DyFe3B2 (space group #191); r²SCAN-L; density of states within about 0.2 eV of the Fermi energy: 1.205 states/eV per atom; DOS spin polarization near EF: -61.64 %; largest local magnetic moment (spin contribution): 4.532 Bohr magnetons
Co3FeNi4 (space group #8); HSE06; density of states within about 0.2 eV of the Fermi energy: 0.310 states/eV per atom; DOS spin polarization near EF: -36.65 %; largest local magnetic moment (spin contribution): 3.223 Bohr magnetons
AgCu2Al4 (space group #166), at a pressure of 4 GPa; OFR2; density of states within about 0.2 eV of the Fermi energy: 0.273 states/eV per atom
W3Co2Al3 (space group P-62m), on the lattice of Ti3Co2Al3; r²SCAN; density of states within about 0.2 eV of the Fermi energy: 0.748 states/eV per atom; G_VRH: 58.26 GPa; Hill Young's modulus EH: 159.0 GPa; elastic stiffness constant C11: 272.4 GPa; elastic stiffness constant C12: 141.2 GPa; elastic stiffness constant C13: 177.0 GPa
CaRuFeP2 (space group #119); HSEsol; density of states within about 0.2 eV of the Fermi energy: 0.224 states/eV per atom
ZrIr6Al (space group #123), +2% axial strain in the [001] direction; BLYP; density of states within about 0.2 eV of the Fermi energy: 0.886 states/eV per atom
ScZrN2 (space group #123); TM; density of states within about 0.2 eV of the Fermi energy: 0.222 states/eV per atom; Fermi-surface average of vF: 8.720 10⁵ m/s
TiTaIrRu5 (space group Pmm2); OFR2; density of states within about 0.2 eV of the Fermi energy: 1.150 states/eV per atom
ThCr2Ge2 (space group I4/mmm), at 7.5 GPa; optB86b-vdW; density of states within about 0.2 eV of the Fermi energy: 0.808 states/eV per atom; largest local magnetic moment (spin contribution): 2.211 Bohr magnetons
MoRu3Co2 (space group #187); LDA; density of states within about 0.2 eV of the Fermi energy: 1.201 states/eV per atom; DOS spin polarization near EF: 3.94 %; largest local magnetic moment (spin contribution): 0.844 Bohr magnetons; E_MAE (easy axis > 0): 0.008 meV per atom; magnetocrystalline anisotropy energy density (positive for an easy axis): 0.098 MJ/m³; orbital moment m_orb of the most strongly magnetic element: 0.055 Bohr magnetons
NiO (space group #225), (001) plane strained biaxially by -0.8%; revTPSS (remark: not the ground state); density of states within about 0.2 eV of the Fermi energy: 0.225 states/eV per atom; Fermi-surface average of vF: 2.369 10⁵ m/s; DOS spin polarization near EF: 31.72 %; largest local magnetic moment (spin contribution): 1.624 Bohr magnetons; strain energy: 1.665 meV per atom; average in-plane stress (tensile positive): -3.137 GPa; vs measured: unstrained NiO (rock salt, Fm-3m): ordered moment 2 μB (for Ni)
PtZn7 (space group #225); TM; density of states within about 0.2 eV of the Fermi energy: 0.226 states/eV per atom
Pt2In3 (space group #164); AM05; density of states within about 0.2 eV of the Fermi energy: 0.237 states/eV per atom
Mn2SbBi (space group R-3m), on the lattice of Sc2SbBi; LDA; density of states within about 0.2 eV of the Fermi energy: 0.489 states/eV per atom; Fermi-surface average of vF: 6.040 10⁵ m/s; DOS spin polarization near EF: 19.74 %; largest local magnetic moment (spin contribution): 3.975 Bohr magnetons
Pb6SiGeO2 (space group P4/mmm), on the lattice of Ca6SiGeO2; LDA; density of states within about 0.2 eV of the Fermi energy: 0.179 states/eV per atom
Rh3Zn2As (space group #164); PBEsol+SOC; density of states within about 0.2 eV of the Fermi energy: 0.398 states/eV per atom